Computed values

Within r2SCAN meta-GGA, Hf4Ru in P-1 is found to have a calculated energy band gap of 0.0 eV.

Within r2SCAN meta-GGA, the (010) face of Ag3Zn3Ga2 in C2/m (8.5 Å thick layer) is found to have a calculated energy band gap of 0.0 eV.